Within r²SCAN+rVV10, Sr8HO7 (space group Fm-3m) is found to have a volume of 17.1 Å³ per atom. Within HSE06, scheelite-type cerium(IV) germanate is found to have a volume of 11.9 Å³ per atom.